gas-phase dissociation CH2FCH=CH2⁺ → CH2FCHCH⁺ (rearranged) + H, parent molecule: 3-fluoropropene / ωB97M-V//ωB97X-D3(BJ) (remark: not checked against measurements) / 0 K dissociation energy: 2.76 eV
adsorbed Au3 cluster on the basal plane of monolayer 1T-HfS₂, most stable three-dimensional or standing geometry / r²SCAN+rVV10 / shortest Au-Au distance in the cluster: 2.58 Å / shortest distance to a surface S atom: 2.29 Å / sum of the Bader charges of the cluster atoms: 0.28 e / Hirshfeld net spin population N↑ − N↓ of the cluster: 0.0 μB / energy to detach the cluster from the support with its shape held frozen (positive if bound): 2.73 eV
H₂O adsorbate on a clean TiC(100) substrate, intact molecule, surface coverage 0.82 nm^-2 / vdW-DF2 (remark: the same calculation in r2SCAN+rVV10 missed its lab check) / E_slab+ads − E_slab − E_ads,free: -0.54 eV
e + Co(SiH₃)(CO)₂ → SiH₃ + Co(CO)₂+ + 2e (dissociative ionization, gas phase) / B2GP-PLYP-D3(BJ)//ωB97X-D3(BJ) (remark: not checked against measurements; a ground state's spin is unsure) / minimum energy thermochemically required for the reaction at 0 K: 8.77 eV
gaseous Y(SiH3)Cl2, name: dichloro(silyl)yttrium / r²SCAN-D4//ωB97X-D3(BJ) (remark: not checked against measurements) / ionisation energy (vertical): 8.70 eV / IE_ad: 7.93 eV / electron affinity (vertical): 1.54 eV / AEA: 1.66 eV / anion vertical detachment energy: 1.75 eV
amorphous SiO2 with 4.1 OH per nm², reaction O-H* + Hf(MeCp)2Me2 → O-Hf(MeCp)2Me* + CH4 (Hf(MeCp)2Me2 = dimethylbis(methylcyclopentadienyl)hafnium) at a full inhibitor layer of acetic acid (bound by AcOH + OH* → C2H3O2* + H2O; 3.4 per nm²), less one molecule per cell,, 1.45 nm² cell / HSE06-D3(BJ)//r²SCAN+rVV10 (remark: not checked against measurements; one patch of a glass that a learned potential made; the separated products may be too high; the slab has a lower form) / energy of the separated products relative to the separated reactants: -2.18 eV
gaseous Ru(PMe3), name: (trimethylphosphine)ruthenium / r²SCAN-D4//ωB97X-D3(BJ) (remark: not checked against measurements) / ionisation energy (vertical): 5.64 eV / IE_ad: 5.49 eV / electron affinity (vertical): 0.66 eV / AEA: 0.78 eV / anion vertical detachment energy: 0.53 eV
the transition state for diffusion of N into the Ir(100) surface, 1.7 N atoms/nm², between its most stable site up to 2.15 Å deep and that 2.15 to 4.3 Å deep / rev-vdW-DF2 (remark: the real surface reconstructs, unlike this one; the saddle leads to a state with a displaced host atom) / h_N above the clean-surface top atomic plane: -1.30 Å / shortest N–Ir distance: 1.91 Å / partial charge on N from Bader analysis: -0.69 e
wurtzite ZnO, defect pair of a silicon substitutional on zinc and a zinc vacancy (Si(Zn)–V(Zn)), lowest formation energy configuration for each q / r2SCAN meta-GGA (remark: not checked against measurements) / relaxation volume in charge state 0: -3.5 Å^3 / biaxial strain coefficient of the formation energy, (001) plane, tensile strain positive, charge state q = 0: 7 meV/% / strain sensitivity of the defect formation energy under [100] uniaxial tensile stress, signed minimum over orientations (q = 0): -14 meV/% / maximum ∂E_form/∂ε over orientations, uniaxial tension along [100] with lateral relaxation, charge state 0: 16 meV/%
the gas-phase dissociative electron attachment e⁻ + TaF5 → TaF4 + F⁻ / r²SCAN-D4//ωB97X-D3(BJ) (remark: not checked against measurements) / minimum energy thermochemically required for the reaction at 0 K: 2.81 eV
bare Si(001) slab with the (2×1) reconstruction, band of the rock of CH3 bonded to Si (mixed with the wag of SiH2 bonded to C and Ge; 2 modes per cell) at the reacting site after the step SiH3CH3(g) → SiH2CH3* + H* (at the two atoms of one dimer (bare Si and bare Ge)), cell covering 2.4 square nanometres / r²SCAN+rVV10 (remark: the product may have lower forms) / ω_harm (intensity-weighted mean): 859 cm⁻¹ / ν̃_harm with H replaced by ²H: 670 cm⁻¹
GeH₄/m-HfO₂(1̄11) (clean surface), intact molecule, surface coverage 0.76 nm^-2 / r²SCAN+rVV10 / total Bader charge summed over the adsorbate atoms, net of nuclear charge: 0.04 e / adsorption-induced vacuum level shift: -0.34 eV
gas-phase dissociation cyclohexanone⁺ → C6H9O (SMILES O=C1[CH]CCCC1) + H⁺ / ωB97M-V//ωB97X-D3(BJ) (remark: not checked against measurements) / 0 K dissociation energy: 8.26 eV
aqueous cleavage of the B-N bond of B(OH)2-NHB(NH2)2 (a cluster model of boron nitride) by water (helped by H3PO4), 1 M etchant, 3 more waters treated explicitly, associative channel / ωB97M-V/C-PCM//B3LYP-D4 (remark: this method missed its lab check; the change with temperature is unreliable) / log10 k (Eyring, per bond, k in s⁻¹, 80 °C, 1 M etchant): 4.4 / log10 k (Eyring, per bond, k in s⁻¹, 160 °C, 1 M etchant): 4.0
a-Si₃N₄ with an areal density of 4.3 per nm² for NH₂ and 4.3 per nm² for NH, reaction [C4H7O2]* + Ru(tmm)(CO)3 → [C4H7O2]Ru(tmm)(CO)2* + CO (Ru(tmm)(CO)3 = tricarbonyl(trimethylenemethane)ruthenium) at a full inhibitor layer of butanoic acid (bound by nPrCOOH + NH2* → C4H7O2* + NH3; 4.3 per nm²), 1.16 nm² slab cell, gas phase at 10 Pa / transition-state theory on ωB97M-V//r²SCAN+rVV10 (remark: not checked against measurements; its edge-sharing tetrahedra may be unusually reactive; one patch of a glass that a learned potential made; the slab has a lower form; with estimated vibrations) / log10 of the site-normalised net rate (s⁻¹) at 150 °C, parallel reactions not considered: -18.0 / log10 of the site-normalised net rate (s⁻¹) at 250 °C, parallel reactions not considered: -14.6 / log10 of the site-normalised net rate (s⁻¹) at 350 °C, parallel reactions not considered: -12.3
the gas-phase reaction Hf(NEtMe)4 + H2S → Hf(NEtMe)3(SH) + HNEtMe / ωB97M-V//PBE0-D3(BJ) (remark: not checked against measurements; the barrier from the reactants' complex may be much higher) / Δ‡H (one step, 298 K, from separated reactants): 7.7 kJ mol⁻¹ / apparent Gibbs free energy barrier of the single step at 298 K and 1 bar, relative to infinitely separated reactants: 56 kJ mol⁻¹ / apparent Gibbs free energy barrier of the single step at 500 K and 1 bar, relative to infinitely separated reactants: 90 kJ mol⁻¹ / apparent Gibbs free energy barrier of the single step at 700 K and 1 bar, relative to infinitely separated reactants: 124 kJ mol⁻¹